Computed values

Compound  Symmetry  System  Method  Remark  Result
BaHfF6  Cmme  interstitial Ba  DD-RSH-CAM  further charges may be stable  transition level above valence band (+2/+1) 10.48 eV; transition level below conduction band (+2/+1) 2.78 eV; transition level above valence band (+1/0) 11.07 eV; transition level below conduction band (+1/0) 2.19 eV
BiRuSe (bismuth ruthenium selenide)  P21/c  substitutional P impurity at the Se site  DFT-HSE06  further charges may be stable  transition level above valence band (+1/-1) 0.19 eV; transition level below conduction band (+1/-1) 0.75 eV
Mg4Te3S  Pmn21  Mg self-interstitial, Δμ at the growth limit of lowest defect ΔH_f  r²SCAN+rVV10 with HSE06 band edges  further charges may be stable  formation energy with Fermi level at valence band top (charge +2) -2.66 eV; formation energy with Fermi level at valence band top (charge +1) -0.46 eV; formation energy with Fermi level at valence band top (charge 0) 2.36 eV
NbPt2 intermetallic  Immm  (110) surface, NbPt2-terminated, with NbPt2 beneath  DFT-r2SCAN  -  work function 4.86 eV